Simulation summary

Calculations on ScHfP2 in P4/nmm with r2SCAN+rVV10 yield a calculated band gap Eg of 0.00 eV.
Calculations on Be3CdPo4 in I-42m with r²SCAN yield an electronic contribution to the dielectric constant from r2SCAN of 9.04.
With r²SCAN, we obtain for Na6TiO4(O2)2 in P21/m a V/N of 13.8 Å^3/atom.
Calculations on CsZnSi3As5 in P2221 with HSE06+D3 yield a formation energy of -0.18 eV/atom.